Hf2NbPd15Si3 [Cmmm] by PBEsol → density of states within about 0.4 eV of the Fermi energy 0.447 states/eV per atom, mixing energy relative to NbPd5Si and HfPd5Si in the P4/mmm structure 1.849 meV/atom